Crystal, Theory, Remark, Cahill-Pohl lower limit to the thermal conductivity at 300 K [W m-1 K-1], Cahill minimum lattice thermal conductivity κ_min at high temperature [W m-1 K-1], Longitudinal speed of sound [km/s], Transverse speed of sound [km/s]
amorphous Si81N19 at 2.513 g/cm³, r²SCAN+rVV10, a learned potential made the glass, 1.2, 1.5, 8.13, 4.64
amorphous 50.4Ta2O5-49.6GeO2 (mol%), r²SCAN+rVV10, a learned potential made the glass, 0.74, 0.78, 3.85, 2.24
amorphous 38.8Al2O3-45HfO2-16.3Sc2O3 (mol%), r²SCAN+rVV10, a learned potential made the glass, 1.1, 1.4, 6.08, 3.21
amorphous 60ZrO2-40BaO (mol%), r²SCAN+rVV10, a learned potential made the glass, 0.74, 0.80, 4.60, 2.29